Simulation summary

ScCm7Mo6O30 (space group R-3, #148) by r2SCAN+U => mass density 7.93 g/cc, energy above the convex hull of competing phases 127 meV/atom
Zn2GeSiAs4 (space group I-4), carriers: electrons by a model fitted to full electron-phonon transport (PBEsol, on bands fitted to HSE06's, with spin-orbit coupling) => peak n-type power factor (PF) 40 μW/(cm K²)
Zn2TiGeN4 (100) surface (space group Pc, #7) by DFT (r2SCAN) => surface energy 1.8 J m-2
AgMg4ScS6 (space group Fddd) by DFT (r2SCAN) => shear modulus 46.4 GPa, Young's modulus 117 GPa
bismuth iron chromium oxide (Bi8Fe5Cr3O24) (space group P1, #1) by r2SCAN+U => V/N 12 Å^3/atom
LaFe4P12 (space group Im-3), wavelength: 633, thickness: 10 by DFT (r2SCAN) => color coordinate b* 0.0, chroma C* 1, flat-surface absorptance averaged over the solar spectrum 57 %, visible light transmittance of a film 10 nm thick 22 %, width of the photon-energy range with indefinite permittivity 0.00 eV, reflectance contrast between polarisations at 633 nm 0 points
RuP (space group P-1), (-111) surface by DFT (r2SCAN) => work function Φ 5.2 eV
Rb3LuGe2O7 (space group P63/mmc, #194) by r2SCANh => V/N 17 Å^3/atom